Computed values

Within DFT (r2SCAN), AsPdY in F-43m, #216 (using the YPdSb cell parameters) is found to have a computed band gap of 0.00 eV.
Within HSE12s, B2HfNi2 in Fmmm, #69 is found to have a volume of 10.0 Å³/atom.